Compound  Symmetry  Method  Incompressibility [GPa]
Co2NdAsN  #63  r²SCAN  148
Ag2GeS3  #14  r²SCAN  39
VIn3O6  #206  r²SCAN  177
stannite Cu2ZnGeS4  I-42m  r²SCAN  83
AlNb4C3 MAX phase  -  r²SCAN  226
CrMnO4  #63  r²SCAN+U  63
ZnMg3Sc4  #123  GGA-PBEsol  57
Cu2NiSc  #166  r²SCAN  140
Sc5O7  #12  GGA-PBEsol  192
ThK2S3  #12  r²SCAN+rVV10  38
CsCl-type CoSc  -  r²SCAN  101
Al5Sc3O12  #230  r²SCAN  194
LaSrTe2  #166  r²SCAN+rVV10  47
Be2CaP2  #164  r²SCAN  85
CuSr2As2O8  #12  r²SCAN+U  119
WHo3O7  #20  r²SCAN+U  157